Simulation summary

1. amorphous Al2O3 with fluorine, reconstructed, one impact of a neutral 15 eV Ar atom, incidence normal to the surface, impact site 0.1 Å from the uppermost Al atom, passing 0.84 Å from F sitting 1.3 Å above the top and 0.10 Å from Al sitting at the top, target at 0 K, depths relative to the host's topmost atom, positive down: r2SCAN molecular dynamics (remark: one trajectory, not a mean; a learned potential made the glass) projectile's kinetic energy 1.3 fs into the simulation 15.02 eV, projectile's kinetic energy 8.9 fs into the simulation 14.88 eV, projectile's kinetic energy 16.7 fs into the simulation 13.46 eV, projectile's kinetic energy 23.5 fs into the simulation 9.09 eV, projectile's kinetic energy 25.5 fs into the simulation 7.78 eV, projectile's kinetic energy 37.2 fs into the simulation 4.87 eV
2. gas-phase proton-transfer reaction ZrCl3I + HI → ZrCl2I2 + HCl: ωB97M-V//ωB97X-D3(BJ) κ_Eckart (highest TS, 100 °C) 1.2, κ_Eckart (highest TS, 200 °C) 1.1, κ_Eckart (highest TS, 300 °C) 1.1, κ_Eckart (highest TS, 400 °C) 1.1
3. loss of CO from adsorbed Ni(CO)4, giving Ni(CO)3* and CO*, on Si-terminated NiSi2(111) already carrying 5.2 CO per nm², simulation cell of 1.15 nm² in the surface plane: harmonic transition-state theory on rev-vdW-DF2 (remark: this method missed its lab check on clean surfaces' barriers; the surface itself rearranges; any barrier to entering the layer is left out; may be too fast, as any rise to the separated fragments isn't counted) log10(reaction probability per collision from the gas) at 300 °C, site blocking by the layer ignored -4.7
4. (0001) face of beta-Si3N4 carrying 6.0 OH sites and 6.0 NH sites per nm², band of the symmetric N-C stretch of CH3 bonded to N (3 modes per cell) at the reacting site after the step O-H* + Hf(NMe2)4 → O-Hf(NMe2)3* + HNMe2, lateral cell size 1.5 nm²: r2SCAN+rVV10 (remark: the product may have lower forms) mean length of the bonds involved in the stretch 1.452 Å, bond-projected interatomic force constant in Cartesian coordinates 20.2 eV/Å², participation of the named motion in the band 69 %
5. monoclinic ZrO2 [P21/c, monoclinic], Ti_Zr-C_O, charge +1, spin 1/2, on the O site with 3 Zr at a mean 2.09 Å, about C1 symmetry, nucleus: O with 2 Zr at 2.01 to 2.03 Å and 1 Ti at 2.28 Å, 2.61 Å from the atom with the most spin: r2SCAN on HSE06 geometries (remark: this charge is never the stable one; in a test radical the isotropic part was over 25% off the all-electron value) Fermi contact hyperfine coupling a_iso of ¹⁷O -12.7 MHz, axial component of the ¹⁷O hyperfine tensor, (A∥ − A_iso)/2 -5.12 MHz
6. InP, Ga_P, charge 0, spin 1, about C3v symmetry, nucleus: Ga with 4 In at 2.54 to 2.69 Å, part of the defect and with the most spin: DD-PBE0 on HSE06 geometries (remark: the ground state is unsure; the isotropic part lacks core polarization) ⁶⁹Ga isotropic hyperfine coupling -68.0 MHz, Ga-69 dipolar hyperfine constant A_dip (A∥ = A_iso + 2A_dip) -41.5 MHz
7. indium zinc oxide (amorphous, 5 In per 1 Zn), O atom (of a hydroxyl; neighbours In at 2.18 Å (which has 6 O), In at 2.19 Å (5 O), In at 2.32 Å (6 O); H at 0.983 Å; 0.98 Å from the defect) at interstitial H (charge +1; as a hydroxyl; nearest metals Zn at 2.3 Å, In at 2.4 Å, In at 2.4 Å, In at 2.6 Å and In at 3.7 Å): r2SCAN with a full core hole (remark: such values missed their lab check; a learned potential made the glass) oxygen K-edge absorption threshold shift ΔE relative to the same atom in the absence of the defect 2.26 eV, shift in the center of gravity of the O K-edge absorption relative to the same atom without the defect 1.27 eV
8. Au [Fm-3m], free-standing 0.71 nm thick (111) film, 3 atomic layers, with 6.8 H atoms/nm² adsorbed in an ordered layer on the top face: r2SCAN (remark: the adsorbed layer is unstable against desorbing as molecules) relaxed d_1,2 (top layer = 1) 2.478 Å, relaxed d_2,3 (top layer = 1) 2.413 Å
9. hydroxylated m-HfO2(-111) with terminal and bridging OH coverages of 2.3 and 2.3 nm⁻², C atom (in C6H19N3OTa; bonded to 3 H and N; one of 6 alike) of the adsorbed product of the step O-Ta(NMe2)4* + H2O → O-Ta(NMe2)3(OH)* + HNMe2 (earlier: Ta(NMe2)5 binds at O-H and loses NMe2 as HNMe2), surface coverage 0.76 nm⁻²: PBEsol ΔSCF on r2SCAN+rVV10 geometries (remark: not checked against measurements; the product may have lower forms) C 1s binding energy shift with respect to C bonded to 3 H and N in gaseous pentakis(dimethylamido)tantalum -0.21 eV
10. amorphous InGaZnO_x (In/Ga/Zn molar ratio 1/3/6), O atom (bonded to 1 Ga and 3 Zn; 2.74 Å from the defect) at an O vacancy (charge 0; the missing O was bonded to 1 Ga and 3 Zn; nearest metals Ga at 1.4 Å, Zn at 1.7 Å, Zn at 1.8 Å, Zn at 2.5 Å and Zn at 3.5 Å): HSE06 on r2SCAN geometries (remark: such values missed their lab check; a learned potential made the glass) ¹⁷O QCC (C_Q) -3.03 MHz
11. reaction of adsorbed AlCl with adsorbed H to form adsorbed Al and adsorbed HCl on Rh(100): r2SCAN+rVV10//rev-vdW-DF2 (remark: the same calculation in rev-vdW-DF2 missed its lab check; freeing the products takes more than this barrier; only an estimate, as no saddle converged; a reactant or product has no intact minimum) barrier height from the separately adsorbed reactants 2.04 eV
12. oxygen-doped AlSb (F-43m) with a dopant concentration of 2.7×10²⁰ atoms/cm³ (1.56% of the antimony replaced), periodic neutral doping, host r2SCAN-rVV10 lattice, site symmetry 3m, without spin-orbit coupling: r2SCAN (remark: not checked against measurements) height of the L valley above the bottom of the conduction band in the pure host 0.229 eV, shift of the L-point conduction band valley relative to E_C after doping 0.024 eV, energy of the Γ valley above the CBM (undoped) 0.626 eV, change with doping in the energy of the zone-centre valley relative to the conduction band edge 0.031 eV
13. As2Se3 in non-crystalline form, reaction Se-Se + H2 → Se-H + H-Se of one molecule with one Se-Se bond, at the bond with the lowest-energy activated complex found: r2SCAN+rVV10 (remark: barely checked against measurements; a learned potential made the glass; probably about 0.2 eV too low, to judge by coupled cluster on molecules) E_act with respect to the molecule's most favorable state next to the bond 1.27 eV
14. Mo3Al [Pm-3n, cubic], one C atom captured by the Mo monovacancy, C coordinated by 4 Mo and 2 Al: RPBE on rescaled r2SCAN geometries (remark: not checked against measurements) vacancy trapping energy of interstitial carbon neglecting zero-point energy (positive when trapping is favorable) 1.57 eV, zero-point-corrected vacancy binding energy E_bind of interstitial C (ZPE from r2SCAN, positive when binding is favorable) 1.61 eV
15. Mg diffusion along the coincidence interface of Cu(001) with TiN(001), coincidence-site match of 13:9 surface cells, θ = 33.7°, TiN strain 1.5%, 1.5%: r2SCAN (remark: this method missed its lab check; an idealized interface) activation energy for migration of the Mg–vacancy pair on Cu sites along [110] 1.07 eV, activation energy for migration of the Mg–vacancy pair on Cu sites along [-110] 1.07 eV, diffusion barrier of the Mg interstitial or interstitialcy along [110] 1.76 eV, diffusion barrier of the Mg interstitial or interstitialcy along [-110] 1.76 eV
16. W [Pm-3n], I migration by the interstitial mechanism: RPBE + harmonic transition-state theory on rescaled r2SCAN geometries and vibrations (remark: not checked against measurements; the small cell strains the interstitial, raising its energy; the small cell strains the saddle, raising its energy; most of the impurity would be trapped at vacancies, so a measured diffusivity would be lower) log₁₀[D(100 °C)/(m² s⁻¹)] -16.9, log₁₀[D(400 °C)/(m² s⁻¹)] -12.5, log₁₀[D(800 °C)/(m² s⁻¹)] -10.5, Arrhenius activation energy E_a of diffusion at 400 °C 0.73 eV, log10 D_0 (D_0 in m²/s, T = 400 °C) -7.0
17. ZrSi2 [Cmcm], interstitial He, most stable site, He next to 5 Si: r2SCAN (remark: rough, from a coarse k-mesh) relaxation volume 7.8 Å3
18. amorphous In-Ga oxide (In:Ga = 1:1), O atom (bonded to 3 In and 1 Ga at 1.96 to 2.25 Å), defect-free, quenched sample 7: r2SCAN (remark: such values missed their lab check; a learned potential made the glass) ¹⁷O QCC (C_Q) -1.79 MHz, quadrupole asymmetry parameter η 0.27
19. indium gallium oxide (amorphous, 1 In per 5 Ga), O atom (neighbours Ga at 1.82 Å (which has 5 O), Ga at 1.85 Å (5 O)), defect-free, melt-quenched sample 5, broadened by 1 eV, energy scale aligned to the experimental peak of ZnO: LAK with a full core hole on r2SCAN geometries (remark: not checked against measurements; a learned potential made the glass) X-ray absorption cross-section σ at O K-edge peak 1 of 3 1.22 Mb, absolute height of the 2nd of 3 peaks in the oxygen K-edge absorption spectrum 0.65 Mb, O K-edge absorption cross section at the 3rd of 3 peaks 0.48 Mb
20. ordered Mg0.5Zn0.5O [Pmc21, orthorhombic], Na_i, atomically ordered alloy: r2SCAN with HSE06 band edges + a hydrogenic model with r2SCAN's band mass (remark: a lower state may be missing; the host's gap may be too narrow) (+/0) CTL above the VBM 3.78 eV, (+/0) CTL below the CBM 0.08 eV
21. amorphous InGaZnO_x (In/Ga/Zn molar ratio 3/1/1), O atom (bonded to 2 In and 2 Zn; 3.37 Å from the defect) at interstitial H (charge +1; as a hydroxyl; nearest metals Ga at 2.4 Å, Zn at 2.4 Å, Zn at 2.7 Å, In at 3.0 Å and In at 3.2 Å): r2SCAN (remark: not checked against measurements; a learned potential made the glass; without the cell's charged background, about 0.2 eV higher per unit of positive charge; with the core hole its sign may differ) O 1s binding energy shift without final-state effects, relative to the O average in the defect-free film -0.02 eV, O 1s binding energy shift without final-state effects, relative to the same atom in the absence of the defect 0.15 eV
22. Ru(10-10) with 1.1×10¹⁴ cm⁻² F adsorbed on the terrace, etch step *RuF4 + *F → RuF5(g) (the Ru is an adatom, and takes F from the terrace), lateral cell area of 0.92 nm²: rev-vdW-DF2//r2SCAN+rVV10 (remark: not checked against measurements; its electronic state is in doubt; r2SCAN+rVV10's magnetism here may be an artefact) reaction energy, final state the adsorbed product in its most stable form found 0.36 eV
23. oxygen vacancy (V_O) in amorphous indium hafnium zinc oxide with In:Hf:Zn = 3:1:2, E_F = E_C, 23 sampled sites capable of trapping electrons: r2SCAN (remark: a learned potential made the glass; not checked against measurements) proportion of sites with a stable charge of +2 91 %, proportion of sites with a stable charge of 0 9 %
24. rutile TiO2 [P42/mnm, tetragonal], Tc_Ti, charge +1, spin 1, about C2 symmetry, nucleus: Ti with 6 O at 1.91 to 2.07 Å, 3.63 Å from the atom with the most spin, mean of 2 alike: PBEsol on HSE06 geometries (remark: not checked against measurements) quadrupole coupling constant eQV_zz/h for titanium-47 -20.0 MHz